DFT results

cristobalite-type PNO (space group No. 24)
functional: r2SCAN
lattice parameter a: 4.441 Å
lattice constant b: 4.770 Å
cell parameter along the c axis: 7.015 Å
theoretical density: 2.726 g/cm^3
mean nearest-neighbour distance: 1.569 Å

KOsF6 (space group R-3)
functional: HSE06
lattice parameter a: 7.660 Å
cell parameter along the c axis: 7.631 Å
theoretical density: 4.411 g/cm^3
mean nearest-neighbour distance: 2.010 Å
expt.: a = 7.487, c = 7.487 Å (rhombohedral, X-ray powder diffraction)

Au3SF2 (space group No. 71), +0.8% [100] uniaxial strain
functional: r2SCAN+D3(BJ)
lattice parameter a: 3.563 Å
lattice constant b: 4.688 Å
cell parameter along the c axis: 11.97 Å
theoretical density: 10.98 g/cm^3
mean nearest-neighbour distance: 2.269 Å
min. S–1NN distance: 2.344 Å

CsCdP (space group No. 187)
functional: HSE06
lattice parameter a: 4.436 Å
cell parameter along the c axis: 5.802 Å
theoretical density: 4.639 g/cm^3
mean nearest-neighbour distance: 2.998 Å

PtAu5 (space group Cmmm)
functional: r2SCAN
lattice parameter a: 4.174 Å
lattice constant b: 12.08 Å
cell parameter along the c axis: 4.074 Å
theoretical density: 19.08 g/cm^3
mean nearest-neighbour distance: 2.851 Å
min. Au–1NN distance: 2.845 Å

CrMo4 (space group No. 166)
functional: r2SCAN
lattice parameter a: 4.383 Å
cell parameter along the c axis: 13.40 Å
theoretical density: 9.742 g/cm^3
mean nearest-neighbour distance: 2.669 Å

Ga2BP3 (space group No. 44)
functional: r2SCAN
lattice parameter a: 3.609 Å
lattice constant b: 10.89 Å
cell parameter along the c axis: 5.210 Å
theoretical density: 3.945 g/cm^3
mean nearest-neighbour distance: 2.113 Å

TiSnS2Te2 (space group No. 156)
functional: r2SCAN+D3(BJ)
lattice parameter a: 3.704 Å
cell parameter along the c axis: 12.77 Å
theoretical density: 5.318 g/cm^3
mean nearest-neighbour distance: 2.668 Å